Computed values

HSE06 on r2SCAN+rVV10 geometries predicts that the tetragonal (P42/nmc) phase of ZrO₂ doped with Gd on 6.25% of cation sites, with 1.56% of the O sites vacant for charge compensation (polar-phase (111) in-plane lattice, ε_∥ = +1%, this phase in its lowest-energy epitaxial orientation, single quasirandom Zr₃₀Gd₂O₆₃ supercell) (remark: not checked against measurements; 4f levels left out) has a calculated E_g (counting any defect levels) of 5.6 eV.
scalar-relativistic ωB97M-V gives the isolated neutral H–Y diatomic system (most stable electronic state found, E = 0 for the dissociated atoms) (remark: not checked against measurements) an E_int at R = 0.05 Å of 7493.2 eV, an E_int at R = 0.07 Å of 4695.4 eV, an E_int at R = 0.1 Å of 2756.8 eV, an E_int at R = 0.125 Å of 1920.0 eV, an E_int at R = 0.15 Å of 1396.0 eV and an E_int at R = 0.2 Å of 808.2 eV.